DFT results

crystal, case, method, remark, molar fraction at a saturation vapour pressure of 1 Torr
gaseous AlC3Cl2H9OSi in the saturated vapor over solid Al2(OSiMe3)2Cl4, "molecular crystal, space group P21/c, 2 formula units per primitive cell", PBE0-D4//rev-vdW-DF2, "the same calculation in rev-vdW-DF2 missed its lab check on differences between like compounds; melting and decomposition are ignored; this method overstates metal-organics' vapor pressures, on average over tenfold", 9.8e-15
gaseous ZnC19H37N3 in the saturated vapor over solid Zn2(C17H32N3)2(Et)2 (C17H32N3 has SMILES CCN(CC)C(=NC1CCCCC1)[N-]C1CCCCC1), "molecular crystal, space group P-1", rev-vdW-DF2, "this method missed its lab check on differences between like compounds; melting and decomposition are ignored; this method overstates metal-organics' vapor pressures, on average over tenfold; a very soft mode may overstate the entropy and pressure; this functional's sublimation energies depend on the pseudopotentials", 1
gaseous ZnC7H16O in the saturated vapor over solid Zn4(OCH2tBu)4(Et)4, "crystal of discrete molecules packed in P42/n, 2 f.u. in the primitive cell", PBE0-D4//rev-vdW-DF2, "the same calculation in rev-vdW-DF2 missed its lab check on differences between like compounds; melting and decomposition are ignored; this method overstates metal-organics' vapor pressures, on average over tenfold; a very soft mode may overstate the entropy and pressure", 0.011
gaseous AlC8H22N3 in the saturated vapor over solid Al2(NHtBu)2(NMe2)4, "crystal of discrete molecules packed in P21/c, 2 f.u. in the primitive cell", r2SCAN-D4//rev-vdW-DF2, "the same calculation in rev-vdW-DF2 missed its lab check on differences between like compounds; melting and decomposition are ignored; this method overstates metal-organics' vapor pressures, on average over tenfold", 2.2e-09
gaseous Al2(C8H15N2)2(Et)4 in the saturated vapor over solid Al2(C8H15N2)2(Et)4 (C8H15N2 has SMILES CCC(C)N=C1CCC[N-]1), "molecular crystal, space group P21/c, 2 formula units per primitive cell", r2SCAN-D4//rev-vdW-DF2, "the same calculation in rev-vdW-DF2 missed its lab check on differences between like compounds; melting and decomposition are ignored; this method overstates metal-organics' vapor pressures, on average over tenfold", 0.0028
gaseous AlC4Cl2H10N in the saturated vapor over solid Al2(NHtBu)2Cl4, "molecular crystal, SG P21/c, 2 f.u./primitive cell, hypothetical packing modeled on the Ga analog", r2SCAN-D4//rev-vdW-DF2, "the same calculation in rev-vdW-DF2 missed its lab check on differences between like compounds; melting and decomposition are ignored; this method overstates metal-organics' vapor pressures, on average over tenfold; a very soft mode may overstate the entropy and pressure", 3.9e-14